NH2/NH-terminated amorphous Si3N4 (4.3 NH2/nm², 4.3 NH/nm²), reaction NH2* + EtOH → OEt* + NH3 (EtOH = ethanol), surface cell area 1.16 nm² by r2SCAN+rVV10 (remark: one patch of a glass that a learned potential made; the slab has a lower form) → dTS(H–N) of the bond formed in the reaction 1.11 Å, dTS(Si–O) of the bond formed in the reaction 2.59 Å, O–H separation at the saddle point for the bond that breaks 1.48 Å, lower bound on the imaginary frequency of the transition state 187 cm⁻¹